Formula & Symmetry & System & Method & Remark & Result \\
\hline
Be2SeS & I-42d & S vacancy, in the growth that favours it most & r2SCAN with HSE06 band edges & further charges may be stable & formation energy with Fermi level at valence band top (charge +2) -0.84 eV; formation energy with Fermi level at valence band top (charge +1) 1.06 eV; formation energy with Fermi level at valence band top (charge 0) 3.01 eV \\
rock-salt MgS & Fm-3m & Sc on Mg's site, in the growth that favours it most & r2SCAN with HSE06 band edges & further charges may be stable & formation energy with Fermi level at valence band top (charge +1) -2.52 eV \\